First-principles data

* amorphous fluorinated silicon oxide (SiOF) with 7 at.% fluorine (simulation cell Si36F8O68), one NO molecule: r2SCAN on r2SCAN+rVV10 geometries (remark: not checked against measurements; the glass is a bond-switching model; the search can miss sites where the gas takes an electron or reacts) solution energy E_sol at the lowest-energy site (gas-phase reference, negative = bound, median over 5 simulation cells) -0.12 eV
* antipolar orthorhombic (Pbca) Hf0.5Zr0.5O2 with Y on 6.25% of the cation sites and compensating vacancies on 1.56% of the O sites, clamped to the polar phase's (001) plane at -2% biaxial strain, in its own lowest orientation, one quasi-random Hf15Zr15Y2O63 cell: r2SCAN+rVV10 effective coordination number of yttrium 6.4, mean bond length at Y sites 2.256 Å, effective coordination number of hafnium 6.8, mean bond length at Hf sites 2.133 Å, effective coordination number of zirconium 6.7, mean bond length at Zr sites 2.145 Å
* a-InGaZnO4 model prepared by cooling at 270 K/ps, O atom (bonded to 1 In and 2 Ga; 3.10 Å from the defect) at an O vacancy (charge 0; the missing O was bonded to 3 In and 1 Ga; nearest metals In at 1.5 Å, In at 2.1 Å, In at 2.4 Å, Ga at 2.8 Å and In at 3.7 Å): HSE06 on r2SCAN geometries (remark: such values missed their lab check; a learned potential made the glass) ¹⁷O quadrupole coupling C_Q (eQV_zz/h) 5.51 MHz
* α-quartz silicon dioxide [P3_221], Cr substituting for Si (Cr_Si): r2SCAN with HSE06 band edges (remark: a charge may not be stable; this method missed its lab check) q_min (lowest stable charge state) -2 e
* amorphous In-Ga oxide (In:Ga = 3:1), Ga atom (neighbours O at 1.83, 1.84 and 1.84 Å; nearest metal Ga at 2.92 Å; 1.72 Å from the defect) with the most spin in its sphere at an O vacancy (charge +1; the missing O was bonded to 1 In and 2 Ga; nearest metals Ga at 1.7 Å, Ga at 2.2 Å, In at 2.2 Å, In at 3.2 Å and Ga at 3.2 Å): r²SCAN (remark: a learned potential made the glass; this form is never the stable one in HSE06) Ns↑ − Ns↓ in the atom's PAW sphere 0.084 electrons, p-orbital spin population in the atom's PAW sphere 0.105 electrons, net spin of d character in the atom's projector augmented-wave sphere 0.009 electrons
* initially bare Cu(111), after adding 9.1 Cl per nm², one impact of a neutral 50 eV Ar atom, incident along the normal, aimed at a point 0.1 Å from the middle of the widest gap between the top atoms, on a line that passes 0.09 Å from Cu 0.5 Å below the top and 1.39 Å from Cu 2.5 Å below the top, slab at 0 K, depths below the host's highest atom, negative above it: r2SCAN molecular dynamics (remark: the pseudopotentials make the closest collision's repulsion too high; one trajectory, not a mean) potential energy gain after 31.4 fs 12.87 eV, potential energy gain after 45.6 fs 8.72 eV, potential energy gain after 59.4 fs 23.31 eV, potential energy gain after 72.6 fs 17.06 eV, potential energy gain after 85.7 fs 23.33 eV, potential energy gain after 98.6 fs 25.38 eV
* a-Si3N4 with an areal density of 4.3 per nm² for NH2 and 4.3 per nm² for NH, reaction Mo(CO)6 → MoC6O6(NH2)* (in which the surface's Si-N bond parts, with what it took from the surface in brackets) at a full inhibitor layer of acetylacetone (enol) (bound by Hacac + NH2* → C5H7O2* + NH3; 3.4 per nm²), less one molecule per cell,, surface cell area 1.16 nm², p = 10 Pa: transition-state theory on r2SCAN+rVV10 (remark: not checked against measurements; an unconfirmed saddle; its edge-sharing tetrahedra may be unusually reactive; one patch of a glass that a learned potential made; the product can fall back, so it assumes a further step that takes 1 s; the slab has a lower form; with estimated vibrations) log10(net TOF / s⁻¹) at 150 °C, without competing reactions -15.0, log10(net TOF / s⁻¹) at 250 °C, without competing reactions -14.7, log10(net TOF / s⁻¹) at 350 °C, without competing reactions -14.4
* substitutional La at the Al site in an amorphous Al2O3 stack between Mo(110) electrodes with 6.2 extra O/nm², 2.4 Å from the electrode surface plane at interface 1, coordinated by 5 O, 8.9×10¹³ cm⁻²: r²SCAN (remark: one site in one model; not checked against measurements) formation energy at the electrode's Fermi level (against double hcp La and fcc Al) 0.47 eV
* molybdenum disilicide [I4/mmm], free-standing wire, 1.26 nm across and running along [110],, 42 atoms/cell, cell formula Mo14Si28: r²SCAN (remark: magnetic here, unlike the bulk, perhaps spuriously; functionals differ widely on its moments; its moments gain little, and may vanish with more k-points) maximum atomic magnetic moment 1.13 μB, minimum atomic magnetic moment m_min (negative when opposite to the largest moment) -0.21 μB, sum of local magnetic moments per 42-atom cell 2.86 μB
* one Cs atom on free-standing monolayer 1H-TaS2 with one Ta vacancy, at the transition state for passing through: rev-vdW-DF2 normal distance to the central plane of the 2D layer 0.00 Å, Bader charge on the Cs atom 0.63 e, site-projected moment of Cs (Hirshfeld scheme) 0.00 μB, total spin magnetic moment 0 μB, nearest-neighbour Cs–S distance 2.97 Å, nearest-neighbour Cs–Ta distance 3.38 Å
* bare Ru(0001), N atom (in C6H6N; bonded to H and C, and to Ru of the surface) of the adsorbed product of the step aniline → NHPh* + H* (aniline dissociates at a bond to H), coverage 0.99 per nm²: RPBE ΔSCF on r2SCAN+rVV10 geometries (remark: not checked against measurements; the product may have lower forms) core-level N 1s binding-energy shift (relative to N bonded to 2 H and C in gaseous aniline, after adding the adsorbate-free surface's work function) -2.86 eV
* hydroxylated bixbyite In2O3(111), with 3.4 bridging OH per nm², after adsorbing 2.3 HF per nm², 1.78 nm² cell: r2SCAN+rVV10 (remark: a rebuilt layer, which a real surface needn't reach; from a provisional projection) baseline mean ICOHP per surviving O–In back bond, prior to modification, surface O that goes on to bond 1 added H -3.93 eV, ICOHP_avg,after of retained O–In back bonds for surface O coordinated by 1 added H -3.01 eV
* surface reaction NH2(ads) + O(ads) → NH(ads) + OH(ads) on Ir(111): RPBE//rev-vdW-DF2 (remark: not checked against measurements) ΔEr (each adsorbed species calculated separately) 0.05 eV
* amorphous oxide with a metal composition of In:Ga:Zn = 5:1:6, In atom (bonded to 6 O; 3.93 Å from the defect) at an O vacancy holding two H (charge 0; as two H on metals; the missing O was bonded to 1 In, 1 Ga and 1 Zn; nearest metals Zn at 1.9 Å, Ga at 1.9 Å, In at 2.3 Å, Zn at 3.4 Å and Zn at 3.5 Å): r²SCAN (remark: not checked against measurements; a learned potential made the glass; with the core hole its sign may differ) initial-state In 1s binding energy relative to the average for indium in the defect-free film 0.09 eV, initial-state contribution to the In 1s binding energy shift, referenced to the same atom with no defect present -0.23 eV
* OH-terminated amorphous HfO2 (6.7 OH nm⁻²), reaction O-H* + SiMe3(NEt2) → O-SiMe3* + HNEt2 (SiMe3(NEt2) = (diethylamino)trimethylsilane), surface cell area 1.19 nm², p = 10 Pa: transition-state theory on HSE06-D3(BJ)//r2SCAN+rVV10 (remark: r2SCAN+rVV10 missed its lab check on sticking probabilities; one patch of a glass that a learned potential made; the saddle covers only part of the step) Arrhenius activation energy for reaction from the adsorbed state (250 °C) 0.96 eV, log10 k_fwd (k_fwd in s⁻¹, adsorbed reactant) at 250 °C 1.7, common logarithm of the rate coefficient for the reverse process (per second) at 250 °C -2.4, log10 of the reactive sticking probability at 250 °C -6.5
* the gas-phase dissociation GeMe3(OMe) → GeMe3 + OCH3: ωB97M-V//ωB97X-D3(BJ) (remark: not checked against measurements) dissociation energy at 0 K 3.97 eV
* gaseous Nb(OMe)2⁺, triplet, cation of: dimethoxoniobium: ωB97X-D3(BJ) vibrational zero-point energy 2.289 eV
* Co(0001) (clean surface), ordered monolayer of the sulfonic acid C4H10O3S (R-SO3H → RSO3* + ½ H2, R = butyl), 4.76 molecules per square nanometre, with 1 in the computational cell: BEEF-vdW on rev-vdW-DF2 geometries (remark: this kind of calculation missed its lab check; such changes were mostly too negative) Φ_coated − Φ_uncoated -0.59 eV
* Si(111), with one H on each top Si atom, etch step (*Si)GeCl3 → *SiCl + GeCl2(g) (GeCl2 leaving), 1.15 nm² cell: RPBE//r2SCAN+rVV10 (remark: r2SCAN+rVV10 missed its lab check on desorption) reaction energy to separated products -0.14 eV, energy required to desorb the volatile reaction product -0.11 eV
* surface reaction CH2CHC(O)CHCC(ads) + O(ads) → CHCHC(O)CHCC(ads) + OH(ads) on Rh(211): r2SCAN+rVV10//rev-vdW-DF2 (remark: not checked against measurements; the slab's lower magnetic state isn't used) ΔEr (each adsorbed species calculated separately) -0.07 eV
* amorphous indium gallium zinc oxide (In:Ga:Zn = 2:1:3 in atomic ratio) with interstitial hydrogen, 162-atom cell, configuration 5: HISS (remark: a learned potential made the glass; the activation energy is too high, to judge by measurements; the highest saddle's energy is only estimated) percolation barrier for migration, referenced to the deepest site, charge +1 1.59 eV
* Al(CH3)Cl adsorbed on the Mo (111) facet: rev-vdW-DF2 (remark: this method missed its lab check; some starts fell apart, so it may be short-lived) formation energy ΔEf with respect to solid aluminum and gaseous CH4, HCl and H2 -3.09 eV
* neutral S atom interacting with a neutral Cl atom in vacuum, lowest electronic state found, unrestricted calculation: scalar-relativistic ωB97M-V (remark: unlike r2SCAN's) 2M_S at R = 0.7 Å 1
* Sn2Li5 [R-3m], r2SCAN-relaxed structure: r2SCAN with spin–orbit coupling + Boltzmann transport with a constant mean free path (remark: the same calculation in r2SCAN missed its lab check) Hall carrier density at 295 K from the absolute value of the average Hall coefficient 2.17 ×10²² cm⁻³, Hall mobility μH at 295 K per nanometer of mean free path 1.14 cm²/(V s)